With r²SCAN, we obtain for Ru at the coherent twin boundary of a Σ3 (111)[1-10] symmetric tilt bicrystal of fcc Ir (substitutional (Ir replaced), solute loading 5.21 atoms per nm²) (remark: the solute's site lies off the boundary plane) a min. Ru-Ir interatomic distance, d_min of 2.70 angstrom, a Bader partial charge on the Ru solute of 0.35 e and an extra boundary-normal displacement of the grains compared with the clean boundary (positive = expansion) of -0.03 angstrom.